Computed values

Within LDA, the tetragonal CuNiCoTi(110) surface (P4mm, tetragonal) (8.4 Å thick film) (remark: doubtful: it includes the strain energy of another functional's geometry) is found to have a surface energy of 2.2 J/m2.
The (100) surface of NdScO3 (Pnma) (5.7 Å film) was studied in GGA-PBEsol (remark: doubtful: the run may have ended in a false, metastable or unconverged electronic or spin state), where its ionization potential equals 3.8 eV.
Within SCAN, the rhombohedral magnesium carbodiimide(112̄0) surface (R3̄m, rhombohedral) (6.5 Å thick film) is found to have a calculated band gap of 4.2 eV.
Within HISS+SOC, the rhombohedral lithium niobite(112̄0) surface (R3m, rhombohedral) (8.7 Å thick film) is found to have an electron affinity of 2.4 eV.
Within GGA-PBEsol, the cubic MnW₂Ti(110) surface (F4̄3m, cubic) (8.6 Å thick film) is found to have a magnetic moment of 0.2 μB/atom.
Within GGA-PBEsol, a neutral vacancy on the Se sublattice (site 3 of 3) in triclinic ordered Cd₀.₅Hg₀.₅Se₀.₇₅Te₀.₂₅ (P1, triclinic) (simulation box of 32 atoms) is found to have a calculated widest gap near the Fermi level of 0.572 eV and a calculated gap between filled and empty levels of 0.572 eV.
Within LDA, the monoclinic RuSbAs(010) surface (P2₁/c, monoclinic) (9.6 Å thick film) is found to have a calculated band gap of 0.0 eV.
Within rev-vdW-DF2, a Sb-for-Si substitution (5-fold site) in orthorhombic ordered BaAl₂Si₁.₅Ge₀.₅ (C222, orthorhombic) (on 1 of 9 sublattice sites) (remark: doubtful: it includes the strain energy of another functional's geometry) is found to have a substitution energy of 0.0 eV.
the orthorhombic ordered In₀.₅Ga₀.₅As(010) surface (Amm2, orthorhombic) (8.2 Å thick film) was studied in SG4, where its work function equals 4.3 eV.
Within r2SCAN+D3(BJ), monoclinic tellurium (C2, monoclinic) is found to have a density of 6.165 g/cm³, a mean distance to the nearest neighbour of 2.844 Å and a mean distance from Te to its 2 nearest neighbours of 2.844 Å. In experiments on Te (hexagonal-rhombohedral, P3121), the density is 6.24 g/cm³ (293 K).
Within BLYP, a La-for-Nb substitution (next to 5 Au and 9 Nb) in tetragonal Au₂Nb₃ (I4/mmm, tetragonal) (on 1 of 15 sublattice sites) is found to have a density of states within about 0.4 eV of the Fermi level of 0.717 states/eV per atom.
SnSi3 (Pmmn) was studied in LDA, where its calculated band gap equals 0.2 eV.
A Pb-for-Al substitution in monoclinic BiAlS₂ (C2/m, monoclinic) (on 1 of 8 sublattice sites) was studied in r²SCAN (remark: doubtful), where its substitution energy equals 3.5 eV.
Within HSEsol, Ru substituting for Si (site 1 of 3) in Mg9Si5 (P63/m) (1 in 10) is found to have a density of states within about 0.4 eV of the Fermi level of 0.225 states/eV per atom.
Neutral C in an interstitial position in orthorhombic TiZr₂N (Immm, orthorhombic) (simulation box of 36 atoms) was studied in GGA-PBEsol, where its density of states within about 0.4 eV of the Fermi level equals 0.710 states/eV per atom.
A Sn-for-As substitution in orthorhombic RuMgAs (Pnma, orthorhombic) (on 1 of 8 sublattice sites) was studied in r²SCAN, where its lattice constant a equals 6.702 Å, its lattice constant b equals 4.095 Å, its lattice constant c equals 7.212 Å, its mean distance from the doped site to its 9 nearest neighbours equals 2.800 Å and its change in volume per atom equals 2.405 %.
Within AM05, Fe substituting for Ru (next to 7 Ru and 6 Si) in Ru5Si3 (Pbam) (1 in 20) (remark: doubtful: it includes the strain energy of another functional's geometry) is found to have a substitution energy of 0.4 eV.
CoNi2InSb (P-6m2) was studied in r2SCAN+rVV10, where its volume equals 15 Å³/atom.
Within GGA-PBEsol, a neutral Ru vacancy (next to 3 Mo, 3 Ni and 6 Ru) in MoRu3Ni4 (Cm) (24-atom cell) is found to have a density of states within about 0.4 eV of the Fermi level of 1.317 states/eV per atom.
Within r²SCAN, cubic Nb₃S (Pm3̄n, cubic) is found to have a lattice constant a of 5.055 Å, a density of 7.988 g/cm³, a mean distance to the nearest neighbour of 2.602 Å and a mean distance from S to its 12 nearest neighbours of 2.826 Å.
Within GGA-PBEsol, the (100) surface of Mg6CuZn (I4/mmm) (4.4 Å film) (remark: doubtful) is found to have a work function of 3.6 eV.
A Sb-for-Mg substitution in cubic Mg₆SiO₈ (Fm3̄m, cubic) (on 1 of 12 sublattice sites) was studied in LDA (remark: doubtful: it includes the strain energy of another functional's geometry), where its substitution energy equals 8.7 eV.
Within r²SCAN, the A15 elemental iron(001) surface (7.2 Å thick film) is found to have a magnetic moment of 2.8 μB/atom.
Within PBEsol+SOC, the L21 InCu₂Gd(110) surface (4.6 Å thick film) is found to have a work function of 3.2 eV.
Within LDA, a sheet of VTe2 (R3m) (3 layers) is found to have a magnetic moment of 0.3 μB/atom.
monoclinic Sn₃Hf₅B₄N₄ (Cm, monoclinic) was studied in GGA-PBEsol, where its density of states within about 0.4 eV of the Fermi level equals 0.261 states/eV per atom.
Within EAM (force field), the tetragonal AlCo₂W(110) surface (P4/mmm, tetragonal) (3.8 Å thick film) is found to have a surface energy of 2.0 J/m2.
orthorhombic BiZr₂Sc (Cmcm, orthorhombic) was studied in r²SCAN, where its formation energy equals -0.5 eV/atom.
Within r²SCAN, Sb substituting for S in Fr2MgS2 (Ibam) (1 in 12) is found to have a net spin moment of the cell of 1 μB and a largest spin moment on one atom of 0.414 μB.
the tetragonal CoZrHfSi₂(100) surface (I4̄m2, tetragonal) (3.8 Å thick film) was studied in PBEsol+DMFT, where its largest lasting moment of a d shell in the paramagnet equals 0.212 μB, its largest instantaneous moment of a d shell equals 1.450 μB and its mass enhancement of the quasiparticles equals 1.120.
the hexagonal SnTaSe₂(112̄0) surface (P6̄m2, hexagonal) (5.1 Å thick film) was studied in GGA-PBEsol, where its work function equals 4.6 eV.
Within r2SCAN+D3(BJ)+SOC, a B-for-P substitution in cubic PdBaP (P2₁3, cubic) (on 1 of 16 sublattice sites) is found to have a density of states within about 0.4 eV of the Fermi level of 0.408 states/eV per atom.